DFT results

Q: What does PBE give for P substituting for S (site 1 of 2) in Ge6S2SeTe3 [P1] (1 in 4) (remark: doubtful: it includes the strain energy of another functional's geometry)?
A: The substitution energy is 0.8 eV.

Task: estimate the PBEsol result for a tin-on-antimony substitution in Fe1 O3 Sb1 [R3c, #161] (1 out of 6).
Answer: substitution energy 0.1 eV

Q: What does PBEsol give for a (110) film of Nb1 Ta1 Tc2 (~9 Å thick)?
A: The density of states within about 0.2 eV of the Fermi level is 0.827 states/eV per atom.

Task: estimate the PBEsol result for WTiO4 [Cmmm].
Answer: lattice constant a 6.632 Å, lattice constant b 6.861 Å, lattice constant c 2.840 Å, density 7.600 g/cm³, mean distance to the nearest neighbour 1.971 Å and mean distance from W to its 6 nearest neighbours 1.999 Å

Q: What does r2SCAN give for a C16 Al₂Cu(100) slab (15.2 Å thick layer)?
A: The surface energy is 1.5 J/m².

Task: estimate the PBE0@PBE result for an aluminum tantalate(001) slab [C2/m, #12] (18.5 Å thick layer).
Answer: calculated band gap 6.5 eV

Q: What does PBE give for C2 Ge2 Pb1 Si1 Ta2 [P2, #3] (remark: doubtful: the average over energy may be far from the value at the Fermi level itself, and can even change the other way)?
A: The density of states within about 0.4 eV of the Fermi level is 0.314 states/eV per atom.

Task: estimate the PBE result for a Ge2 Ti1 Zr1(11-20) slab [R-3m, #166] (3.8 Å thick layer).
Answer: mean distance to the nearest neighbour 2.543 Å, distance between the film's outermost nuclei 2.361 Å and shortest distance between two atoms 2.511 Å

Q: What does PBE give for a C2 N2 Nb3 Ti1(11-20) slab [P-6m2, #187] (7.6 Å thick layer)?
A: The mean distance to the nearest neighbour is 2.089 Å, the distance between the film's outermost nuclei is 6.138 Å and the shortest distance between two atoms is 1.956 Å.

Task: estimate the PBEsol result for Ga substituting for Zn (site 5 of 5) in CdZn5S3Se3 [P3m1] (5% Ga) (remark: doubtful: the moment doesn't fit the electron count, so bands are partly filled on this k-mesh).
Answer: net spin moment of the cell 0.556 μB and largest spin moment on one atom 0.122 μB

Q: What does r2SCAN+rVV10 give for an indium nitride(10-10) slab (12.3 Å thick layer)?
A: The ionization energy is 5.3 eV.

Task: estimate the PBE result for an orthorhombic copper diselenide(010) slab (9.3 Å thick layer).
Answer: density of states within about 0.2 eV of the Fermi level 0.524 states/eV per atom

Task: estimate the PBE+D3(BJ) result for a sheet of Cd2 In2 O5 [P-3m1, #164] (2L).
Answer: electron affinity 7.0 eV

Q: What does PBE give for Fe substituting for Mg in MgZnSe2 [P-4m2] (25% Fe)?
A: The net spin moment of the cell is 4 μB and the largest spin moment on one atom is 3.307 μB.

Q: What does PBEsol give for Co1 Fe1 Ni4 Pt6 [I4/mmm, #139]?
A: The magnetic moment is 0.8 μB per atom.

Task: estimate the PBEsol result for a Mo1 Si4 W1(110) slab [Imma, #74] (7.8 Å thick layer).
Answer: density of states within about 0.2 eV of the Fermi level 0.438 states/eV per atom